First-principles data

| compound | symmetry | case | theory | ionization potential [eV] |
|---|---|---|---|---|
| MgLa2SnO6 | R-3 | (11-20) surface, 8.5 Å film | r²SCAN | 6.18 |